crystal  symmetry  system  theory  IP [eV]
(11-20) scandium(III) telluride surface  R-3, no. 148  3.5 Å thick layer  EV93  4.73
La3NOS2  C2/m  (100) surface, 7.8 Å film  r²SCAN  3.76